Calculated properties

Q: What does DFT-r2SCAN give for Ce2CoTiS5 (Cmc21)?
A: The depth of the other spin channel's band edge below the valence band maximum is 0.04 eV and the spin splitting between the conduction band edges is 0.17 eV.

Q: What does r2SCAN+rVV10 give for UIBrF (R3m)?
A: The depth of the other spin channel's band edge below the valence band maximum is 2.20 eV and the spin splitting between the conduction band edges is 0.65 eV.

Q: What does DFT-r2SCAN give for BaGdSi4N7 (P63mc)?
A: The depth of the other spin channel's band edge below the valence band maximum is 0.08 eV and the spin splitting between the conduction band edges is 0.05 eV.

Task: estimate the r2SCAN+U result for CuEu₂Ge₄O₁₂ (No. 2).
Answer: depth of the other spin channel's band edge below the valence band maximum 0.45 eV and spin splitting between the conduction band edges 1.88 eV